## Lu₃TiO [Pm-3m]
DFT (PBEsol) results
density of states within about 0.4 eV of the Fermi level: 1.140 states/eV per atom
spin polarisation near the Fermi level: 3.01 %
highest zone-centre vibration of the computed cell: 376.9 cm⁻¹
largest spin moment on one atom: 0.841 μB

## Ag5Cu2Au [Pm]
r2SCAN meta-GGA results
density of states within about 0.4 eV of the Fermi level: 0.258 states/eV per atom
energy relative to the Pmm2 order: 18.66 meV/atom

## Sc3CoAg2 [Cmmm], +2.4% biaxial strain in the (001) plane
DFT (PBEsol) results
density of states within about 0.4 eV of the Fermi level: 0.793 states/eV per atom
energy relative to the unstrained cell: 7.787 meV/atom
mean in-plane stress, positive in tension: 2.953 GPa

## HfVSe₃Te [Pm]
r2SCAN+rVV10 results
density of states within about 0.4 eV of the Fermi level: 0.408 states/eV per atom
spin polarisation near the Fermi level: 63.21 %
largest spin moment on one atom: 1.655 μB

## Ca₇Bi₃O₂ [I4/mmm], +0.8% isotropic strain within the (001) plane
DFT (PBEsol) results
density of states within about 0.4 eV of the Fermi level: 0.450 states/eV per atom
energy relative to the unstrained cell: 0.704 meV/atom
mean in-plane stress, positive in tension: 0.534 GPa

## Zr₄Ni₅Ag₃Sn₄ [P-43m], in the Zr₄Ag₃Pd₅Sn₄ lattice
MS2 results
density of states within about 0.4 eV of the Fermi level: 0.397 states/eV per atom

## CSi3 [P3m1]
WC results
density of states within about 0.4 eV of the Fermi level: 0.177 states/eV per atom

## EuCd [Pnma]
HSE12s results
remark: doubtful: it relaxed to a cell whose proportions differ from the given one's by over 8%
density of states within about 0.4 eV of the Fermi level: 0.738 states/eV per atom
spin polarisation near the Fermi level: 11.29 %
largest spin moment on one atom: 7.120 μB

## Pd₁₂AuIn₃ [P4/mmm]
DFT (PBEsol) results
density of states within about 0.4 eV of the Fermi level: 0.778 states/eV per atom

## Co2Au10InSn3 [Cm], no spin
TM results
density of states within about 0.4 eV of the Fermi level: 0.574 states/eV per atom

## Sn₄Ta₄TeSe₃ [I4mm], +2% isotropic strain within the (001) plane
HSE06+D3(BJ) results
density of states within about 0.4 eV of the Fermi level: 0.335 states/eV per atom
mean in-plane stress, positive in tension: 3.456 GPa

## LaMnNP [P4/nmm], ferromagnetic (110) planes stacked antiferromagnetically
HSE06 hybrid DFT results
density of states within about 0.4 eV of the Fermi level: 0.278 states/eV per atom
largest spin moment on one atom: 3.531 μB
energy relative to the ferromagnetic start: 6.66 meV per Mn atom

## TaNb₃Ni₈ [P3m1], +1% isotropic strain within the (10-10) plane
r2SCAN meta-GGA results
density of states within about 0.4 eV of the Fermi level: 1.292 states/eV per atom
energy relative to the unstrained cell: 2.840 meV/atom
mean in-plane stress, positive in tension: 3.742 GPa

## MgIn2ZnSn2 [Ibam]
optB88-vdW results
density of states within about 0.4 eV of the Fermi level: 0.384 states/eV per atom

## Y3ScPt4Ag4 [Cm], +3.6% uniaxial strain along [100], other dimensions held
HSE06 hybrid DFT results
density of states within about 0.4 eV of the Fermi level: 0.402 states/eV per atom
energy relative to the unstrained cell: 11.53 meV/atom
uniaxial stress, positive in tension: 5.007 GPa

## Sn₆S₅ [C2/m], +0.8% uniaxial deformation along [001]
MVS results
density of states within about 0.4 eV of the Fermi level: 0.262 states/eV per atom

## HfTi₃CN₂ [P1], -0.8% uniaxial deformation along [100]
r2SCAN meta-GGA results
density of states within about 0.4 eV of the Fermi level: 0.333 states/eV per atom
energy relative to the unstrained cell: 0.760 meV/atom
uniaxial stress, positive in tension: -2.664 GPa

## TaVSi₆C₈ [Pm], -3% uniaxial deformation along [100]
r2SCAN meta-GGA results
density of states within about 0.4 eV of the Fermi level: 0.196 states/eV per atom
spin polarisation near the Fermi level: 6.37 %
largest spin moment on one atom: 0.779 μB
energy relative to the unstrained cell: 13.37 meV/atom
uniaxial stress, positive in tension: -12.90 GPa

## Mn2RuSn [F-43m], spins up-up-down-down
OFR2 results
density of states within about 0.4 eV of the Fermi level: 1.033 states/eV per atom
largest spin moment on one atom: 3.206 μB
energy relative to the parallel start: -33.00 meV per Mn atom

## Sc₂IrCrO₈ [Cmmm]
MS-B86bl results
density of states within about 0.4 eV of the Fermi level: 0.375 states/eV per atom
spin polarisation near the Fermi level: 39.97 %
largest spin moment on one atom: 1.738 μB

## ScCo₂C [P6₂22], -1.2% uniaxial deformation along [1-100]
DFT (PBEsol) results
density of states within about 0.4 eV of the Fermi level: 0.871 states/eV per atom
energy relative to the unstrained cell: 1.157 meV/atom
uniaxial stress, positive in tension: -2.823 GPa

## Hf3W2Se9Te [P3m1]
r2SCAN meta-GGA results
density of states within about 0.4 eV of the Fermi level: 0.266 states/eV per atom

## Nb2MoIr3Co6 [Pmmm], +2.4% biaxial strain in the (001) plane
r2SCAN meta-GGA results
density of states within about 0.4 eV of the Fermi level: 0.683 states/eV per atom
spin polarisation near the Fermi level: -29.21 %
largest spin moment on one atom: 1.354 μB

## Ti₈SiGeC₄S₂ [Imm2], pressurized to 4 GPa
WC results
density of states within about 0.4 eV of the Fermi level: 0.356 states/eV per atom